Simulation summary

| Formula | Symmetry | Case | Method | Remark | Result | experimental value |
|---|---|---|---|---|---|---|
| ordered Hf0.5Ti0.5O2 | Pc | - | DFT-PBEsol | - | mean distance between the titanium site and the 7 closest atoms 2.115 Å | - |
| TiVGe | Pnma | - | DFT-PBE | - | computed E_CBM − E_VBM over the mesh k-points only (may exceed the true E_g, taken as 0 if below 0.1 eV) 0.00 eV | - |
| ordered Zr0.5Ti0.5N | P-6m2 | - | DFT (r2SCAN) | doubtful | mean carrier speed at the Fermi energy 4.188 10⁵ m/s | - |
| tetragonal PbTiO3 | P4mm | +0.8% biaxial strain in the (001) plane | DFT-PBEsol | - | a 3.906 Å; lattice constant c 4.109 Å; calculated density 8.029 g/cm^3; avg. NN distance r_NN 2.008 Å; minimum distance from Pb to its nearest neighbors 2.521 Å; distance from Pb to its farthest first-shell neighbor 2.795 Å | unstrained PbTiO3 (P4mm): density = 7.78 g/cm³ (ceramic); unstrained PbTiO3 (tetragonal perovskite, P4mm): a = 3.899, c = 4.153 Å (298 K) |
| Mg2CdZnO4 | P4/mmm | +1.5% biaxial strain in the (001) plane | DFT-PBEsol | - | V/N 11 Å³/atom | - |
| PdAl2Si2 | P-3m1 | - | DFT-PBE | doubtful: it includes the strain energy of another functional's geometry | E_f -0.1 eV/atom | - |
| PbSrHf2O6 | P4/mmm | - | SevenNet-l3i5+D3(BJ) (machine-learned potential) | - | V/N 14 Å³/atom | - |
| HfO2 | Pca21 | - | DFT-PBEsol | - | electron band mass 1.83 mₑ | - |
| ordered CaTe0.5Se0.5 | P4mm | P4mm ordering, 50% unlike pairs | PBE+D3(BJ) | - | E_f -1.9 eV/atom | - |
| CSnO4 | P-3m1 | P = 2 GPa | DFT-PBE | - | a 5.037 Å; lattice constant c 9.682 Å; calculated density 3.040 g/cm^3; avg. NN distance r_NN 1.596 Å; mean distance between the carbon site and the 4 closest atoms 1.469 Å | - |
| BaCd2CSe | P3m1 | ε_biax = +2% in the (0001) plane, all other strains zero | DFT-PBEsol | - | E_strained − E_unstrained 6.940 meV atom⁻¹; mean in-plane stress σ_∥ (positive = tensile) 2.372 GPa | - |
| Cu3TeS3Cl | R3m | - | DFT-PBE | - | minimum optical phonon frequency ω_min at the Γ point (imaginary modes negative) 54.67 cm-1 | - |